{"compound": "amorphous In-Ga-Zn oxide (In:Ga:Zn = 1:4:1)", "system": "O atom (bonded to 1 In and 2 Ga at 1.86 to 2.06 Å), defect-free, quenched sample 2", "method": "r2SCAN meta-GGA", "remark": "such values missed their lab check; a learned potential made the glass", "¹⁷O quadrupole coupling constant (C_Q) [MHz]": 5.76, "quadrupole asymmetry parameter η": 0.59}
{"compound": "epsilon-HfH2", "system": "geometry optimized at the r²SCAN level", "method": "LAK + Boltzmann transport with a constant relaxation time", "remark": "the same calculation in r2SCAN missed its lab check on Hall coefficients for a constant mean free path", "low-field ordinary Hall constant at 295 K for a field applied along the a direction (positive if hole-like) [×10⁻¹⁰ m³/C]": -5.93, "low-field ordinary Hall coefficient RH at 295 K for B ∥ c [×10⁻¹⁰ m³/C]": -10.8, "directional mean of the ordinary Hall coefficient for ωcτ ≪ 1 at 295 K (RH < 0 for electrons) [×10⁻¹⁰ m³/C]": -7.55}
{"compound": "NH2O⁻-mediated Si–O bond scission in the SiO2 model cluster Si(OH)2F-OSi(OH)3 in water", "system": "1 M etchant, 3 more waters treated explicitly, associative channel", "method": "ωB97M-V/SMD//B3LYP-D4", "remark": "this method missed its lab check", "maximum Gibbs energy rise from the reactants or any minimum to a later transition state at 25 °C [kJ mol⁻¹]": 55.3, "log10 of the pseudo-first-order Eyring rate constant per bond in s⁻¹ at 25 °C and 1 mol/L etchant": 3.1}
{"compound": "RhCl(CO)2 + HCOOH → Rh(HCOO)(CO)2 + HCl TS (protolysis, gas phase)", "system": "on the singlet potential energy surface", "method": "ωB97X-D3(BJ)", "bond-breaking Rh···Cl distance [Å]": 2.45, "Mayer bond order (MBO) of the Rh–Cl bond being broken": 0.45, "bond-breaking H···O distance [Å]": 1.51, "Mayer bond order (MBO) of the H–O bond being broken": 0.14, "incipient Rh–O bond distance [Å]": 2.04, "Mayer bond order of the forming Rh-O bond": 0.36}